Simulation summary

α-GeTe (R3m) (no spin) was studied in DFT-r2SCAN, where its computed direct band gap equals 0.86 eV.
Ba3Fe3O7 (P4/mmm) was studied in r2SCAN+U, where its computed direct band gap equals 0.44 eV.
CsBa₂InPa₂O₉ (P4/mmm) was studied in DFT-HSE06, where its computed direct band gap equals 4.12 eV.
Within DFT-HSE06, Mg₅GeAs₂ (R3̄m) is found to have a computed direct band gap of 1.35 eV.